HSE06 on r2SCAN geometries run on amorphous InGaZnO4 of low density (5.53 g/cm³), O atom (bonded to 2 Ga and 1 Zn; 3.13 Å from the defect) at interstitial H (charge +1; as a hydroxyl; nearest metals Zn at 2.3 Å, Zn at 2.4 Å, In at 2.5 Å, Ga at 2.7 Å and Ga at 3.4 Å) (remark: such values missed their lab check; a learned potential made the glass) finished: ¹⁷O quadrupole coupling constant (C_Q) = 5.69 MHz
HSE06 run on molybdenite (MoS2) in P6_3/mmc, hexagonal, pair made of an O substitutional on S and a H interstitial (O_{S}–H_{i}), 2H polytype, at the measured lattice, charge +1, C3v symmetry finished: d(H–O) at the defect = 0.969 Å
transition-state theory on r2SCAN+rVV10 run on model SiOCH: methylated a-SiO2, 2.8 Si-CH3 nm⁻², 1.4 OH nm⁻², reaction O-H* + Ru(C6H6)(chd) → O-Ru(C6H6)(chd·H)* (Ru(C6H6)(chd) = (benzene)(1,3-cyclohexadiene)ruthenium) at a full inhibitor layer of bis(dimethylamino)dimethylsilane (bound by SiMe2(NMe2)2 + H* → SiC4H12N* + C2H7N; 0.7 per nm²), 1.45 nm² cell, gas at 10 Pa (remark: not checked against measurements; a spectator ligand has slipped on or left its metal; one patch of a glass that a learned potential made; the slab may have a lower form; with estimated vibrations) finished: log10(net TOF / s⁻¹) at 150 °C, without competing reactions = -21.3, log10(net TOF / s⁻¹) at 250 °C, without competing reactions = -17.7, log10(net TOF / s⁻¹) at 350 °C, without competing reactions = -15.5
r2SCAN-D4/SMD//B3LYP-D4 with no outer waters and a literature proton hydration energy run on the aqueous equilibrium [Zn(C6H6O7)(H2O)3] ⇌ [Zn(C6H5O7)(H2O)3]⁻ + H⁺, ligand, in any protonation state: citrate (remark: the same calculation in ωB97M-V/SMD missed its lab check; the method's mean absolute error on like measurements is 4.0 log units) finished: pK_a at 25 °C = 2.3
ωB97M-V/SMD//B3LYP-D4 run on the first intermediate in the aqueous cleavage of the Si-O bond of Si(OH)2-O in the ring Si(OH)2O(SiH2O)4 (a cluster model of SiO2) by acid hydrolysis with H3O⁺, 3 further explicit waters, etchant at 1 mol/L, associative path; at this point: adduct finished: bond order (Wiberg) of the Si–O linkage to the departing fragment = 0.67, partial charge on the central Si from IAO population analysis = 1.89 e, IAO charge q(O) of the leaving atom = -1.01 e
r2SCAN run on ordered Hf0.5Zr0.5O2 in Pc, monoclinic, Zn_{i} diffusion, an ordered alloy, path: the lowest for long-range travel along one line, charge 0 (remark: not checked against measurements) finished: activation barrier for hopping = 1.69 eV
r2SCAN-D4//ωB97X-D3(BJ) run on MoBr2 + Br channel of gas-phase MoBr3 dissociation (remark: not checked against measurements) finished: 0 K bond dissociation energy = 3.43 eV
ωB97M-V//PBE0-D3(BJ) run on gas-phase reaction InCl3(PH3) → InCl3 + PH3 (remark: this method missed its lab check) finished: reaction enthalpy for bond cleavage at 298 K = 65.1 kJ mol⁻¹, reaction Gibbs free energy at 298 K and 1 bar = 26 kJ mol⁻¹, reaction Gibbs free energy at 500 K and 1 bar = -2 kJ mol⁻¹, reaction Gibbs free energy at 700 K and 1 bar = -30 kJ mol⁻¹